{"compound": "bond scission in a free Ni(CO)₂(N₂) molecule to form Ni(CO)(N₂) and CO", "method": "r2SCAN-D4//ωB97X-D3(BJ)", "remark": "not checked against measurements", "bond dissociation energy at 0 K [eV]": 1.70}
{"compound": "single gas-phase pair of neutral Sc and Re atoms", "system": "lowest-lying state found, classical elastic scattering, repulsive part of the interaction, vs. relative kinetic energy", "method": "scalar-relativistic CCSD(T)", "remark": "not checked against measurements; less sure, as one determinant describes the pair poorly", "momentum transfer cross-section σ_mt at a collision energy of 100 eV [Å²]": 3.99, "momentum transfer cross-section σ_mt at a collision energy of 300 eV [Å²]": 2.60, "momentum transfer cross-section σ_mt at a collision energy of 1000 eV [Å²]": 1.48, "momentum transfer cross-section σ_mt at a collision energy of 3000 eV [Å²]": 0.788}
{"compound": "gas-phase dissociative electron attachment e⁻ + Ru(PhEt)(dmbd) → Ru(PhEt)⁻ + dmbd", "system": "PhEt: ethylbenzene, dmbd: 2,3-dimethylbutadiene", "method": "PBE0-D3(BJ)//ωB97X-D3(BJ)", "remark": "not checked against measurements", "thermochemical threshold at 0 K [eV]": 3.20}
{"compound": "NbAs", "space_group": "I41md", "system": "free-standing 1.21 nm thick (100) film, 7 atomic layers, 300 K, current along [010]", "method": "PBEsol + non-self-consistent spin-orbit coupling on rescaled r2SCAN geometries", "remark": "not checked against measurements; functionals differ widely on its moments", "Sharvin conductance per unit width with E_F shifted by -0.2 eV [G₀/nm]": 5.02, "Sharvin conductance per unit width with E_F shifted by -0.1 eV [G₀/nm]": 5.33, "Sharvin conductance per unit width with E_F shifted by +0.1 eV [G₀/nm]": 2.93, "Sharvin conductance per unit width with E_F shifted by +0.2 eV [G₀/nm]": 2.69}
{"compound": "LiLaBi₂", "space_group": "P4/nmm", "system": "crystal structure from r2SCAN", "method": "r2SCAN", "remark": "without dispersion, so weakly bound layers or chains may lie too far apart", "areal ballistic conductance for transport normal to the (001) plane [×10¹⁵ S/m²]": 0.0898, "areal ballistic conductance for transport normal to the (100) plane [×10¹⁵ S/m²]": 0.352, "areal ballistic conductance for transport normal to the (110) plane [×10¹⁵ S/m²]": 0.309, "areal ballistic conductance for transport normal to the (101) plane [×10¹⁵ S/m²]": 0.329, "areal ballistic conductance for transport normal to the (111) plane [×10¹⁵ S/m²]": 0.299}
{"compound": "charge-compensated Gd/Si co-doped polar orthorhombic ZrO₂ (Pca2_1) with Gd on 12.5% and Si on 6.25% of cation sites and vacancies on 3.12% of O sites", "system": "stress-free, one Zr₂₆Gd₄Si₂O₆₂ SQS, homogeneous ferroelectric reversal, oxygen shifting across the cation planes via the Pbcm phase", "method": "r2SCAN+rVV10", "remark": "the polar phase is strongly distorted", "average anion displacement during polarization switching, measured against the cations [Å]": 0.852, "mean effective charge of an anion over its switching displacement [e]": -2.00}
{"compound": "m-HfO₂", "system": "nitrogen incorporated on the oxygen sublattice (NO), 3-coordinate O site, mean O–Hf bond length 2.08 Å, spin-only moments 1 μB (charge 0) and 0 μB (charge -1), charge -1 in a higher-lying local minimum", "method": "HSE06", "remark": "one charge is never the lowest (negative U); the host also self-traps holes; from an extrapolated curve; such barriers missed their lab check, and real ones can be far lower", "classical h⁺ capture barrier (CCD curve crossing, q_initial = -1) [eV]": 0.25}
{"compound": "formation of SiH(NH₂)(SiH₃)₂ and H₂ from NH₃ and SiH₂(SiH₃)₂ in aqueous solution", "system": "pure water as a continuum only, non-dissociated solutes at 1 mol/L", "method": "ωB97M-V/SMD//B3LYP-D4", "remark": "checked against only a few measurements", "free-energy change ΔG from reactants to products at 25 °C [kJ/mol]": -5.5, "change in electronic energy on reaction [kJ/mol]": -1.7}
{"compound": "O₂ on the rutile SnO₂ (110) surface, bare", "system": "undissociated, 0.78 molecules/nm²", "method": "r2SCAN+rVV10", "remark": "not checked against measurements; depends on the slab's thickness", "adsorption energy, negative when adsorption is favourable [eV]": -0.34}
{"compound": "Al(C₂H₅)I₂/Al₃Ta(110) (Al-terminated)", "method": "rev-vdW-DF2", "remark": "this method missed its lab check on binding energies", "harmonic Gibbs free energy of adsorption at 10 Pa and 200 °C [eV]": -0.82, "harmonic Gibbs free energy of adsorption at 10 Pa and 300 °C [eV]": -0.53, "harmonic Gibbs free energy of adsorption at 10 Pa and 400 °C [eV]": -0.25}
{"compound": "surface step CH₃C(C)C(CH₂)CH₃* + O* → CH₃C(C)C(CH)CH₃* + OH* on the (0001) face of ruthenium", "method": "harmonic transition-state theory on optB88-vdW//rev-vdW-DF2", "remark": "the same calculation in rev-vdW-DF2 missed its lab check on barriers", "common logarithm of the rate constant of the forward reaction in s⁻¹ per site, at 200 °C and unit coverages": -1.5, "common logarithm of the rate constant of the forward reaction in s⁻¹ per site, at 300 °C and unit coverages": 1.2, "common logarithm of the rate constant of the forward reaction in s⁻¹ per site, at 400 °C and unit coverages": 3.0, "log10(k_rev/s⁻¹) at 300 °C, per site at unit coverages": 2.3}
{"compound": "adsorbate-free Al (111) facet", "system": "Mo atom (in C5MoO5; bonded to 5 C, and to 3 Al of the surface) of the adsorbed product of the step Mo(CO)6 → Mo(CO)5* + CO*, surface concentration Γ = 0.91 nm⁻²", "method": "RPBE ΔSCF on r2SCAN+rVV10 geometries", "remark": "not checked against measurements; the product may have lower forms; less sure for a transition metal in a compound", "Mo 3d5/2 core-level shift vs. Mo bonded to 6 C in gaseous molybdenum hexacarbonyl (adsorbate-free surface work function added) [eV]": -2.35}
{"compound": "hydroxylated monoclinic ZrO2(-111), with 4.5 bridging OH per nm²", "system": "MoO2Cl2 adsorbed on a full inhibitor layer of aniline (bound by aniline + OH* → C6H6N* + H2O; 2.3 per nm²), 1.33 nm² cell", "method": "HSE06-D3(BJ)//r2SCAN+rVV10", "remark": "not checked against measurements", "molecular adsorption energy, E(surface + molecule) − E(surface) − E(molecule) [eV]": -2.31}
{"compound": "the gas-phase reaction Al(dmap)(CH3)2 → Al(dmap)(CH3) + CH3", "system": "dmap: 1-dimethylamino-2-propoxide", "method": "a collision-limit estimate on CCSD(T)//PBE0-D3(BJ) with Lindemann falloff", "remark": "not checked against measurements", "log10 of the upper-bound first-order rate constant (s⁻¹) at 300 °C under 100 Pa of N₂": -14.5}
{"compound": "amorphous In-Ga oxide (In:Ga = 3:1)", "system": "O atom (neighbours Ga at 1.88 Å (which has 5 O), In at 2.13 Å (4 O), In at 2.15 Å (7 O); 3.18 Å from the defect) at interstitial H (charge -1; as H on metal; nearest metals In at 1.8 Å, In at 2.0 Å, Ga at 3.3 Å, Ga at 3.4 Å and Ga at 3.5 Å)", "method": "HSE06 ΔSCF on r2SCAN geometries", "remark": "not checked against measurements; a learned potential made the glass; usually not the lowest form at this charge; includes a lasting rearrangement of the glass; without the cell's charged background, about 0.2 eV higher per unit of positive charge", "O 1s BE shift vs. mean O BE of the defect-free film [eV]": -0.52}
{"compound": "rock salt ZnO with Cd on 4.17% of the cation sites", "system": "stress-free, one quasi-random Zn46Cd2O48 cell", "method": "r2SCAN", "remark": "not checked against measurements", "a lattice parameter [Å]": 4.288}